Calculated properties

LDA run on Sc₃Sb₂Te [P6₃/mmc], neutral interstitial Te (Teᵢ), 48-atom cell, chemical potentials of the pure elements (remark: doubtful: it includes the strain energy of another functional's geometry) finished: formation energy = 3.1 eV
SevenNet-l3i5 (machine-learned potential) run on Ca₂Pd₃Sb₂ [C2/m], neutral Sb-on-Ca antisite (Sb_Ca), 28-atom cell, chemical potentials of the pure elements finished: formation energy = 1.5 eV
LDA run on SrRhAs [P6₃/mmc], neutral interstitial As (Asᵢ), 24-atom cell, chemical potentials of the pure elements (remark: doubtful: it includes the strain energy of another functional's geometry) finished: formation energy = -0.1 eV
PBEsol run on Pt₃In [C2/m], neutral Pt vacancy (V_Pt) (site 3 of 3), Pt-rich case, periodic cell with 32 atoms (remark: doubtful: it relaxed to a cell whose proportions differ from the given one's by over 8%) finished: formation energy = 0.9 eV
MS-B86bl run on CaAuZnGa2 [Imm2], neutral Au-on-Ga antisite (4-fold site), 25-atom cell, from the pure elements (remark: doubtful: it includes the strain energy of another functional's geometry) finished: formation energy = 0.0 eV
WC run on Si₅C₃ [I-42m], neutral C-on-Si antisite (C_Si) (4-fold site), C-rich case, periodic cell with 32 atoms (remark: doubtful: it includes the strain energy of another functional's geometry) finished: formation energy = -1.2 eV
HSE06+D3(BJ) run on Hf₄SSe₃Te₄ [Pm], neutral Hf vacancy (V_Hf) (site 1 of 4), 24-atom cell, chemical potentials of the pure elements (remark: doubtful: it includes the strain energy of another functional's geometry) finished: formation energy = 5.2 eV
LDA run on La₉ScSn₂ [P4/mmm], neutral interstitial La (Laᵢ), 24-atom cell, chemical potentials of the pure elements (remark: doubtful: it includes the strain energy of another functional's geometry) finished: formation energy = 1.9 eV